Calculated properties

HSE06 hybrid DFT gives the S_{C}–Sc_{Si} center in 4H-silicon carbide a net magnetic moment of the defect with charge +1 of 0 μB. r2SCAN meta-GGA predicts that the (110) face of Cu2GeTeS2 in Imm2 (terminated by half a layer of Te over Cu) has a workfunction of 5.46 eV.